Calculated properties

r2SCAN run on Pd3Au2Ge [Cmmm, no. 65] finished: DOS at E_F with SOC = 0.35 per eV per atom
r²SCAN+rVV10 run on KThPt2Sb2 [P-3m1, no. 164] finished: DOS at E_F with SOC = 0.32 per eV per atom
r²SCAN+rVV10 run on BaPtP [P21/c, no. 14] finished: DOS at E_F with SOC = 0.04 per eV per atom
r2SCAN run on PdAuZnAl [F-43m, no. 216] finished: DOS at E_F with SOC = 0.27 per eV per atom
r2SCAN run on FeRhSb4 [P-1, no. 2] finished: DOS at E_F with SOC = 0.45 per eV per atom
r2SCAN run on Pd8Bi2Sb [C2/m, no. 12] finished: DOS at E_F with SOC = 0.43 per eV per atom
r²SCAN+rVV10 run on KCe2Te4Se2 [C2/m] finished: DOS at E_F with SOC = 0.93 per eV per atom
r2SCAN run on SrPtGa2 [Cmcm] finished: DOS at E_F with SOC = 0.47 per eV per atom